| Formula | Symmetry | Case | Functional | Remark | Result |
|---|---|---|---|---|---|
| adsorbate-free Mo(110) | - | F atom (in F4Mo; bonded to Mo) of reacted MoF6 (split into F4Mo (on Mo) and 2 × F (on Mo)), coverage 0.89 per nm² | r2SCAN ΔSCF on r2SCAN+rVV10 geometries | not checked against measurements; other products may be lower | chemical shift of the fluorine 1s binding energy relative to fluorine bonded to molybdenum in MoF6 vapour, corrected by adding the work function of the adsorbate-free surface -4.67 eV; F 1s initial-state shift vs. Mo-bound F in MoF6(g), adsorbate-free surface work function added -1.88 eV; F 1s final-state shift (screening part only) vs. Mo-bonded F in MoF6(g), after adding the adsorbate-free surface work function -2.79 eV |
| adsorbate-free Cu(111) | - | F atom (bonded to 3 Cu of the surface) of reacted FNO (split into F (on Cu) and NO (on Cu)), coverage 1.14 per nm² | RPBE ΔSCF on r2SCAN+rVV10 geometries | not checked against measurements; other products may be lower | chemical shift of the fluorine 1s binding energy relative to fluorine bonded to nitrogen in FNO vapour, corrected by adding the work function of the adsorbate-free surface -4.08 eV |
| β-Si3N4(0001) with 6.0 NH2 and 6.0 NH per nm² | - | F atom (in F2Si; bonded to Si; one of 2 alike) of reacted SiF2 (turned into F2H2NSi (with NH2 from the slab, on Si)), coverage 0.67 per nm² | r2SCAN ΔSCF on r2SCAN+rVV10 geometries | not checked against measurements; other products may be lower | F 1s BE shift (reference: F attached to Si in SiF2 vapor) -3.00 eV; initial-state contribution to the F 1s core-level shift relative to F bonded to Si in gas-phase SiF2 -1.76 eV; F 1s final-state shift (screening part only) vs. Si-bonded F in SiF2(g) -1.24 eV |
| a-HfO2 functionalized with OH at 6.7 groups/nm² | - | F atom (bonded to W) of intact adsorbed WF6, coverage 0.84 per nm² | PBEsol ΔSCF on r2SCAN+rVV10 geometries | not checked against measurements; one small patch, and a learned potential made the glass; partly dissociated, with a bond stretched by over 18%; a bond of the surface opens | F 1s BE shift (reference: F attached to W in WF6 vapor) -4.25 eV |
| Al2O3(0001) (α phase, clean surface) | - | F atom (bonded to Al of the surface; F-surface Al 1.66 Å) of reacted MoF6 (split into F4Mo (on Al and O) and 2 × F (on Al)), coverage 0.73 per nm² | PBEsol ΔSCF on r2SCAN+rVV10 geometries | not checked against measurements; other products may be lower | F 1s BE shift (reference: F attached to Mo in MoF6 vapor) -4.15 eV |
| H-covered Si(100)-p(2×1) with all dimers doubly occupied (one H per dimer Si) | - | F atom (bonded to Si of the surface) of reacted hexafluorobutadiene (split into C4F5 (on Si) and F (on Si)), coverage 0.85 per nm² | PBEsol ΔSCF on r2SCAN+rVV10 geometries | not checked against measurements; other products may be lower | F 1s core-level shift relative to F bonded to C in gas-phase C4F6 (heavy-atom neighbor at 1.35 Å) -3.29 eV |
| clean Si-Co-Si trilayer-terminated CoSi2(111) | - | F atom (in C2F3O; bonded to C; one of 3 alike) of reacted CF3COOH (split into OH (on Co and Si) and C2F3O (on Co and Si)), coverage 0.91 per nm² | r2SCAN ΔSCF on r2SCAN+rVV10 geometries | not checked against measurements; other products may be lower | chemical shift of the fluorine 1s binding energy relative to fluorine bonded to carbon in CF3COOH vapour, corrected by adding the work function of the adsorbate-free surface -2.14 eV; F 1s initial-state shift vs. C-bound F in CF3COOH(g), adsorbate-free surface work function added 0.19 eV; F 1s final-state shift (screening part only) vs. C-bonded F in CF3COOH(g), after adding the adsorbate-free surface work function -2.33 eV |
| α-cristobalite SiO2(101) surface with 4.9 single silanol groups per nm² | - | F atom (bonded to Si of the surface) of reacted PF5 (split into F4HOP (with OH from the slab, with no bond to the surface) and F (on Si)), coverage 0.61 per nm² | r2SCAN ΔSCF on r2SCAN+rVV10 geometries | not checked against measurements; other products may be lower | F 1s BE shift (ref. average of the inequivalent P-bonded F atoms in PF5 gas) -2.37 eV; initial-state part of the F 1s shift (relative to F bonded to P in gaseous PF5, the mean over its unlike such atoms) -1.16 eV; final-state (screening) part of the F 1s shift (relative to F bonded to P in gaseous PF5, the mean over its unlike such atoms) -1.21 eV |
| clean NiSi(010) slab (Miller indices referred to the Pnma cell with b shortest) | - | F atom (bonded to Si of the surface) of adsorbed atomic F, coverage 0.89 per nm² | RPBE ΔSCF on r2SCAN+rVV10 geometries | not checked against measurements; the thin slab distorts; the surface is metastable, as it has a lower form | chemical shift of the fluorine 1s binding energy relative to fluorine bonded to hydrogen in HF vapour, corrected by adding the work function of the adsorbate-free surface -4.74 eV |
| bare (001) surface of C54-TiSi2 | - | F atom (bonded to Si and Ti of the surface; one of 2 alike) of reacted octafluorocyclobutane (split into F (on Ti), C4F5 (on Ti) and 2 × F (on Si and Ti)), coverage 0.64 per nm² | r2SCAN ΔSCF on r2SCAN+rVV10 geometries | not checked against measurements; the thin slab distorts; the surface is metastable, as it has a lower form; other products may be lower | chemical shift of the fluorine 1s binding energy relative to fluorine bonded to carbon in C4F8 vapour, corrected by adding the work function of the adsorbate-free surface -5.77 eV; F 1s initial-state shift vs. C-bound F in C4F8(g), adsorbate-free surface work function added -2.20 eV; F 1s final-state shift (screening part only) vs. C-bonded F in C4F8(g), after adding the adsorbate-free surface work function -3.57 eV |
| clean (100) surface of TiN | - | F atom (bonded to Ti of the surface; one of 2 alike) of reacted F2 (split into 2 × F (on Ti)), coverage 0.86 per nm² | RPBE ΔSCF on r2SCAN+rVV10 geometries | not checked against measurements; other products may be lower | ΔE_B(F 1s) vs. F bonded to F in F2(g), Φ of the adsorbate-free surface added -10.23 eV |
| InGaZnO4 | P2/m | F in an interstitial position adjacent to F in an interstitial position, Ga and Zn ordered in rows, charge -2, on the O site with 2 Ga at 1.90 Å and 2 Zn at 1.99 to 2.34 Å, atom: F with 1 Ga at 1.87 Å, 2 Zn at 1.99 to 2.18 Å and 2 O at 2.37 to 2.42 Å, part of the defect | HSE06 ΔSCF on r2SCAN geometries | such values missed their lab check, which had only other elements | F 1s binding energy minus that of fluorine substituting for oxygen in charge state +1 -2.15 eV |
| clean (110) surface of RuAl | - | F atom (in C4F3; bonded to C; F-C 1.34 Å) of reacted hexafluorobutadiene (split into 3 × F (on Al and Ru) and C4F3 (on Al and Ru)), coverage 1.00 per nm² | RPBE ΔSCF on r2SCAN+rVV10 geometries | not checked against measurements; other products may be lower | F 1s XPS chemical shift from F in the 1.35 Å F–C bond of gas-phase C4F6 (work function of the adsorbate-free surface added) -2.72 eV |
| clean (10-10) surface of AlN | - | F atom (in CF; bonded to C) of reacted CF2 (split into CF (on Al and N) and F (on Al)), coverage 1.08 per nm² | r2SCAN ΔSCF on r2SCAN+rVV10 geometries | not checked against measurements; other products may be lower | F 1s BE shift (reference: F attached to C in CF2 vapor) -4.53 eV; initial-state contribution to the F 1s core-level shift relative to F bonded to C in gas-phase CF2 -1.97 eV; F 1s final-state shift (screening part only) vs. C-bonded F in CF2(g) -2.56 eV |
| clean (101) face of TiO2 in the anatase structure | - | F atom (bonded to Ti of the surface) of reacted MoF6 (split into F5Mo (on O and Ti) and F (on Ti)), coverage 0.86 per nm² | PBEsol ΔSCF on r2SCAN+rVV10 geometries | not checked against measurements; other products may be lower | F 1s BE shift (reference: F attached to Mo in MoF6 vapor) -3.66 eV |
| Ru(0001) fully covered with fcc-site H | - | F atom (bonded to 3 Ru of the surface) of reacted XeF2 (split into Xe (with no bond to the surface), F (on Ru) and HF (with H from the slab, with no bond to the surface)), coverage 0.99 per nm² | r2SCAN ΔSCF on r2SCAN+rVV10 geometries | not checked against measurements; other products may be lower | chemical shift of the fluorine 1s binding energy relative to fluorine bonded to xenon in XeF2 vapour, corrected by adding the work function of the adsorbate-free surface -3.39 eV; F 1s initial-state shift vs. Xe-bound F in XeF2(g), adsorbate-free surface work function added -0.01 eV; F 1s final-state shift (screening part only) vs. Xe-bonded F in XeF2(g), after adding the adsorbate-free surface work function -3.38 eV |
| adsorbate-free Rh(111) | - | F atom (bonded to W, and to Rh of the surface; one of 3 alike) of intact adsorbed WF6, coverage 1.01 per nm² | r2SCAN ΔSCF on r2SCAN+rVV10 geometries | not checked against measurements | chemical shift of the fluorine 1s binding energy relative to fluorine bonded to tungsten in WF6 vapour, corrected by adding the work function of the adsorbate-free surface -4.86 eV; F 1s initial-state shift vs. W-bound F in WF6(g), adsorbate-free surface work function added -1.96 eV; F 1s final-state shift (screening part only) vs. W-bonded F in WF6(g), after adding the adsorbate-free surface work function -2.90 eV |
| bare Si0.5Ge0.5(100), with buckled dimers (p(2×2)) | - | F atom (bonded to C; one of 6 alike) of intact adsorbed hexafluoroacetylacetone (enol), coverage 0.82 per nm² | HSE06 ΔSCF on r2SCAN+rVV10 geometries | not checked against measurements; one random arrangement of the alloy | F 1s XPS chemical shift from F in the 1.34 Å F–C bond of gas-phase hexafluoroacetylacetone (Hhfac) -1.56 eV |
| monoclinic ZrO2 | P21/c | Cl on O's site next to interstitial F, charge 0, on the O site with 3 Zr at 2.05 to 2.16 Å, atom: F with 3 Zr at 2.19 to 2.51 Å, 6 O at 2.30 to 2.80 Å and 1 Cl at 2.54 Å, part of the defect | r2SCAN ΔSCF | such values missed their lab check, which had only other elements | F 1s binding energy minus that of fluorine substituting for oxygen in charge state +1 -1.80 eV; initial-state contribution to the F 1s core-level shift relative to substitutional F on the O site in charge state +1 -1.59 eV; core-hole screening contribution to the F 1s binding-energy shift with respect to substitutional F_O with charge +1 -0.21 eV |
| bare NiAl(110) | - | F atom (bonded to Mo; F-Mo 1.87 Å) of intact adsorbed MoF6, coverage 1.08 per nm² | RPBE ΔSCF on r2SCAN+rVV10 geometries | not checked against measurements; partly dissociated, with a bond stretched by over 18% | chemical shift of the fluorine 1s binding energy relative to fluorine bonded to molybdenum in MoF6 vapour, corrected by adding the work function of the adsorbate-free surface -5.01 eV |
| HfZrO4 | Pc | Al-on-Zr substitution adjacent to a F-on-O substitution, polar orthorhombic phase, Hf and Zr in alternate (001) planes, charge 0, on the O site with 2 Zr at 2.04 to 2.16 Å and 1 Hf at 2.13 Å, atom: F with 1 Al at 1.98 Å, 1 Hf at 2.39 Å, 1 Zr at 2.44 Å and 1 O at 2.54 Å, part of the defect | HSE06 ΔSCF on r2SCAN geometries | such values missed their lab check, which had only other elements | F 1s binding energy minus that of fluorine substituting for oxygen in charge state +1 -0.81 eV |
| adsorbate-free W(110) | - | F atom (bonded to W of the surface) of reacted hexafluorobutadiene (split into 3 × F (on W) and C4F3 (on W)), coverage 0.88 per nm² | PBEsol ΔSCF on r2SCAN+rVV10 geometries | not checked against measurements; other products may be lower | F 1s XPS chemical shift from F in the 1.31 Å F–C bond of gas-phase C4F6 (work function of the adsorbate-free surface added) -5.98 eV |
| p(2×2)-O/Ir(111) (0.25 ML, fcc hollow) | - | F atom (bonded to N; one of 3 alike) of intact adsorbed NF3, coverage 0.98 per nm² | PBEsol ΔSCF on r2SCAN+rVV10 geometries | not checked against measurements; at best metastable, as a reacted form is lower | chemical shift of the fluorine 1s binding energy relative to fluorine bonded to nitrogen in NF3 vapour, corrected by adding the work function of the adsorbate-free surface -3.20 eV |